Calculated properties

[ωB97M-V/C-PCM//B3LYP-D4] the aqueous cleavage of the Ge-Ge bond of Ge(GeH3)3-GeH3 (a cluster model of germanium) by water (helped by NH3), 3 further explicit waters, etchant at 1 mol/L, direct path with no adduct (remark: this method missed its lab check; ωB97M-V's barriers for Ge and SiGe are far above those from measured etch rates): maximum Gibbs energy rise from the reactants or any minimum to a later transition state at 25 °C = 156.4 kJ/mol, log10 k (Eyring, per bond, k in s⁻¹, 25 °C, 1 M etchant) = -14.6
[HSE06 + transition-state theory with r2SCAN prefactors] O-site F in amorphous In-Zn mixed oxide ([In]:[Zn] = 2:1), mean of the values at the individual sites (remark: a learned potential made the glass; not checked against measurements; a lower hop is often missed; one hop doesn't show how mobile it is): log10 k_hop for F relocating by its lowest-barrier hop, k in s⁻¹, q = +1, 100 °C = -3.8, log10 k_hop for F relocating by its lowest-barrier hop, k in s⁻¹, q = +1, 250 °C = 1.2, log10 k_hop for F relocating by its lowest-barrier hop, k in s⁻¹, q = +1, 400 °C = 3.9